DFT results

When a Ga atom (bonded to 4 O; 3.48 Å from the defect) at an O vacancy holding one H (charge +1; as H on metal; the missing O was bonded to 2 In and 2 Zn; nearest metals Zn at 2.0 Å, In at 2.1 Å, In at 2.4 Å, Zn at 2.5 Å and Zn at 3.5 Å) in amorphous oxide with a metal composition of In:Ga:Zn = 2:1:3 is calculated with r2SCAN meta-GGA (remark: not checked against measurements; a learned potential made the glass; without the cell's charged background, about 0.2 eV higher per unit of positive charge; with the core hole its sign may differ), the Ga 1s binding energy shift without final-state effects, relative to the Ga average in the defect-free film is 0.27 eV and the initial-state ΔBE(Ga 1s) vs. the same atom without the defect is 0.05 eV. We ran r2SCAN meta-GGA on a Ga atom (bonded to 4 O; to 5 O without the defect; 2.34 Å from the defect) at an O vacancy (charge +2; the missing O was bonded to 3 Ga and 1 Zn; nearest metals Ga at 2.1 Å, Ga at 2.3 Å, Ga at 2.3 Å, Zn at 2.4 Å and Ga at 3.0 Å) in amorphous oxide with a metal composition of In:Ga:Zn = 1:3:2 (remark: not checked against measurements; a learned potential made the glass; without the cell's charged background, about 0.2 eV higher per unit of positive charge; with the core hole its sign may differ) and found that its Ga 1s binding energy shift without final-state effects, relative to the Ga average in the defect-free film is 0.46 eV and its initial-state ΔBE(Ga 1s) vs. the same atom without the defect is 0.45 eV. We ran r2SCAN meta-GGA on a Ga atom (with a share of the trapped electrons; neighbours O at 1.88, 1.96, 2.00 and 2.22 Å; nearest metal In at 2.86 Å; 1.57 Å from the defect) at an O vacancy with one H 2.1 Å away (charge -1; as H on metal; the missing O was bonded to 2 In and 1 Ga; the metals nearest to the vacant site are Ga at 1.6 Å, In at 2.0 Å, In at 2.2 Å, In at 3.7 Å and Ga at 3.7 Å) in non-crystalline In-Ga oxide of metal composition In:Ga = 1:1 (remark: not checked against measurements; a learned potential made the glass; it may ionize in a larger cell; metals trap two of the electrons, and in HSE06 such forms are almost never as stable as charge +1; without the cell's charged background, about 0.2 eV higher per unit of positive charge; with the core hole its sign may differ) and found that its Ga 1s binding energy shift without final-state effects, relative to the Ga average in the defect-free film is -0.19 eV and its initial-state ΔBE(Ga 1s) vs. the same atom without the defect is -0.11 eV. When a Ga atom (bonded to 4 O; 3.41 Å from the defect) at an O vacancy (charge 0; the missing O was bonded to 1 Ga and 2 Zn; nearest metals Zn at 1.3 Å, Ga at 1.6 Å, Zn at 2.2 Å, Zn at 3.4 Å and Ga at 3.4 Å) in amorphous Ga-Zn oxide (Ga:Zn = 1:2) is calculated with r2SCAN meta-GGA (remark: not checked against measurements; a learned potential made the glass; with the core hole its sign may differ), the Ga 1s binding energy shift without final-state effects, relative to the Ga average in the defect-free film is -0.49 eV and the initial-state ΔBE(Ga 1s) vs. the same atom without the defect is -0.30 eV. When a Ga atom (bonded to 4 O; 3.81 Å from the defect) at an O vacancy (charge 0; the missing O was bonded to 2 Ga and 1 Zn; nearest metals Ga at 1.6 Å, Ga at 1.6 Å, Zn at 2.3 Å, Ga at 2.9 Å and Ga at 3.2 Å) in non-crystalline Ga-Zn oxide of metal composition Ga:Zn = 5:1 is calculated with r2SCAN meta-GGA (remark: not checked against measurements; a learned potential made the glass; with the core hole its sign may differ), the Ga 1s binding energy shift without final-state effects, relative to the Ga average in the defect-free film is 0.28 eV and the initial-state ΔBE(Ga 1s) vs. the same atom without the defect is 0.10 eV. When a Ga atom (bonded to 5 O; 2.95 Å from the defect) at an O vacancy holding two H (charge +2; as one H on metal and a hydroxyl; the missing O was bonded to 1 In and 2 Ga; nearest metals Ga at 1.8 Å, Ga at 1.9 Å, In at 2.5 Å, Ga at 3.2 Å and Ga at 3.6 Å) in non-crystalline In-Ga oxide of metal composition In:Ga = 1:5 is calculated with r2SCAN meta-GGA (remark: not checked against measurements; a learned potential made the glass; without the cell's charged background, about 0.2 eV higher per unit of positive charge; with the core hole its sign may differ), the Ga 1s binding energy shift without final-state effects, relative to the Ga average in the defect-free film is -0.26 eV and the initial-state ΔBE(Ga 1s) vs. the same atom without the defect is 0.22 eV. We ran r2SCAN meta-GGA on a Ga atom (bonded to 4 O; 3.71 Å from the defect) at interstitial H (charge -1; as a hydroxyl; nearest metals Zn at 2.3 Å, Ga at 2.4 Å, Ga at 2.5 Å, Ga at 2.7 Å and Ga at 2.8 Å) in amorphous Ga-Zn oxide (Ga:Zn = 2:1) (remark: not checked against measurements; a learned potential made the glass; metals trap two of the electrons; includes a lasting rearrangement of the glass; without the cell's charged background, about 0.2 eV higher per unit of positive charge; with the core hole its sign may differ) and found that its Ga 1s binding energy shift without final-state effects, relative to the Ga average in the defect-free film is 0.10 eV and its initial-state ΔBE(Ga 1s) vs. the same atom without the defect is 0.03 eV. We ran r2SCAN meta-GGA on a Ga atom (bonded to 4 O; 1.93 Å from the defect) at an O vacancy (charge +2; the missing O was bonded to 1 In, 2 Ga and 1 Zn; nearest metals Ga at 1.9 Å, Zn at 2.2 Å, In at 2.3 Å, Ga at 2.4 Å and Ga at 3.5 Å) in amorphous oxide with a metal composition of In:Ga:Zn = 1:4:1 (remark: not checked against measurements; a learned potential made the glass; includes a lasting rearrangement of the glass; without the cell's charged background, about 0.2 eV higher per unit of positive charge; with the core hole its sign may differ) and found that its Ga 1s binding energy shift without final-state effects, relative to the Ga average in the defect-free film is 0.10 eV and its initial-state ΔBE(Ga 1s) vs. the same atom without the defect is 0.11 eV. We ran r2SCAN meta-GGA on a Ga atom (bonded to 4 O; 3.49 Å from the defect) at an O vacancy (charge 0; the missing O was bonded to 1 In and 2 Ga; nearest metals Ga at 1.7 Å, Ga at 1.8 Å, In at 2.6 Å, In at 3.2 Å and Zn at 3.5 Å) in amorphous oxide with a metal composition of In:Ga:Zn = 2:3:1 (remark: not checked against measurements; a learned potential made the glass; with the core hole its sign may differ) and found that its Ga 1s binding energy shift without final-state effects, relative to the Ga average in the defect-free film is 0.18 eV and its initial-state ΔBE(Ga 1s) vs. the same atom without the defect is -0.11 eV. When a Ga atom (with a share of the trapped electrons; neighbours O at 1.92, 1.93 and 1.97 Å; nearest metal Zn at 2.63 Å; 1.55 Å from the defect) at an O vacancy holding one H (charge -1; as H on metal; the missing O was bonded to 1 In, 2 Ga and 1 Zn; nearest metals Ga at 1.5 Å, Zn at 1.7 Å, In at 2.4 Å, Ga at 2.5 Å and Ga at 2.9 Å) in amorphous InGaZnO$_4$ is calculated with r2SCAN meta-GGA (remark: not checked against measurements; a learned potential made the glass; it may ionize in a larger cell; metals trap two of the electrons, and in HSE06 such forms are almost never as stable as charge +1; without the cell's charged background, about 0.2 eV higher per unit of positive charge; with the core hole its sign may differ), the Ga 1s binding energy shift without final-state effects, relative to the Ga average in the defect-free film is 0.13 eV and the initial-state ΔBE(Ga 1s) vs. the same atom without the defect is -0.05 eV. When a Ga atom (bonded to 5 O; 3.76 Å from the defect) at interstitial H (charge -1; as a hydroxyl; nearest metals Zn at 2.3 Å, Zn at 2.3 Å, Zn at 2.4 Å, Zn at 2.4 Å and Zn at 2.5 Å) in non-crystalline Ga-Zn oxide of metal composition Ga:Zn = 1:5 is calculated with r2SCAN meta-GGA (remark: not checked against measurements; a learned potential made the glass; it may ionize in a larger cell; metals trap two of the electrons, and in HSE06 such forms are almost never as stable as charge +1; includes a lasting rearrangement of the glass; without the cell's charged background, about 0.2 eV higher per unit of positive charge; with the core hole its sign may differ), the Ga 1s binding energy shift without final-state effects, relative to the Ga average in the defect-free film is -0.02 eV and the initial-state ΔBE(Ga 1s) vs. the same atom without the defect is -0.17 eV. When a Ga atom (bonded to 4 O; 3.34 Å from the defect) at an O vacancy (charge 0; the missing O was bonded to 1 Ga and 3 Zn; nearest metals Zn at 1.4 Å, Ga at 1.6 Å, Zn at 2.4 Å, Zn at 2.6 Å and Zn at 3.3 Å) in amorphous oxide with a metal composition of In:Ga:Zn = 1:3:6 is calculated with r2SCAN meta-GGA (remark: not checked against measurements; a learned potential made the glass; includes a lasting rearrangement of the glass; with the core hole its sign may differ), the Ga 1s binding energy shift without final-state effects, relative to the Ga average in the defect-free film is -0.27 eV and the initial-state ΔBE(Ga 1s) vs. the same atom without the defect is -0.31 eV. We ran r2SCAN meta-GGA on a Ga atom (bonded to 4 O; 3.90 Å from the defect) at interstitial H (charge +1; as a hydroxyl; nearest metals In at 2.6 Å, Zn at 2.7 Å, In at 2.7 Å, Ga at 2.7 Å and In at 3.0 Å) in amorphous oxide with a metal composition of In:Ga:Zn = 2:1:2 (remark: not checked against measurements; a learned potential made the glass; without the cell's charged background, about 0.2 eV higher per unit of positive charge; with the core hole its sign may differ) and found that its Ga 1s binding energy shift without final-state effects, relative to the Ga average in the defect-free film is 0.14 eV and its initial-state ΔBE(Ga 1s) vs. the same atom without the defect is 0.01 eV. We ran r2SCAN meta-GGA on a Ga atom (neighbours O at 1.89, 1.92, 1.97 and 2.13 Å; H at 1.68 Å; nearest metal Ga at 3.02 Å; 1.68 Å from the defect) at an O vacancy with one H 3.6 Å away (charge -1; as H on metal; the missing O was bonded to 1 In and 2 Ga; the metals nearest to the vacant site are In at 1.5 Å, Ga at 1.7 Å, In at 2.5 Å, Ga at 3.0 Å and Ga at 3.3 Å) in amorphous In-Ga oxide (In:Ga = 1:2) (remark: not checked against measurements; a learned potential made the glass; metals trap two of the electrons, and in HSE06 such forms are almost never as stable as charge +1; without the cell's charged background, about 0.2 eV higher per unit of positive charge; with the core hole its sign may differ) and found that its Ga 1s binding energy shift without final-state effects, relative to the Ga average in the defect-free film is 0.27 eV and its initial-state ΔBE(Ga 1s) vs. the same atom without the defect is 0.23 eV. We ran r2SCAN meta-GGA on a Ga atom (bonded to 4 O; to 5 O without the defect; 2.32 Å from the defect) at an O vacancy (charge +2; the missing O was bonded to 2 In, 1 Ga and 1 Zn; nearest metals In at 2.3 Å, In at 2.3 Å, Ga at 2.3 Å, Zn at 2.4 Å and Ga at 3.6 Å) in amorphous oxide with a metal composition of In:Ga:Zn = 3:2:1 (remark: not checked against measurements; a learned potential made the glass; includes a lasting rearrangement of the glass; without the cell's charged background, about 0.2 eV higher per unit of positive charge; with the core hole its sign may differ) and found that its Ga 1s binding energy shift without final-state effects, relative to the Ga average in the defect-free film is 0.60 eV and its initial-state ΔBE(Ga 1s) vs. the same atom without the defect is 0.15 eV. We ran r2SCAN meta-GGA on a Ga atom (bonded to 4 O; to 5 O without the defect; 2.31 Å from the defect) at an O vacancy (charge +2; the missing O was bonded to 3 In and 1 Ga; nearest metals Ga at 2.3 Å, In at 2.6 Å, In at 2.6 Å, In at 2.6 Å and Zn at 2.7 Å) in amorphous In-Ga-Zn oxide (In:Ga:Zn = 4:1:1) (remark: not checked against measurements; a learned potential made the glass; without the cell's charged background, about 0.2 eV higher per unit of positive charge; with the core hole its sign may differ) and found that its Ga 1s binding energy shift without final-state effects, relative to the Ga average in the defect-free film is 0.30 eV and its initial-state ΔBE(Ga 1s) vs. the same atom without the defect is 0.33 eV.